DFT results

trigonal Cu2PdTe6 (P-31m) by r2SCAN+rVV10 => average volume per atom 23.7 A^3/atom
orthorhombic Cu3NbO4 (Pnma) by r2SCAN meta-GGA => average volume per atom 13.2 A^3/atom
rhombohedral Ra2Mg16Ga (R3m) by r2SCAN meta-GGA => average volume per atom 26.7 A^3/atom
orthorhombic LaCd3As3 (Ama2) by r2SCAN meta-GGA => average volume per atom 26.4 A^3/atom
Ta5Si3N (P63/mcm) by GGA-PBEsol => average volume per atom 14.2 A^3/atom
LiYSiO4 (P21/c) by r2SCAN meta-GGA => average volume per atom 11.9 A^3/atom
Ni5Pd2 (Ibam) by r2SCAN meta-GGA => average volume per atom 12.2 A^3/atom
monoclinic Sr2PtCu (P21/m) by r2SCAN meta-GGA => average volume per atom 27.1 A^3/atom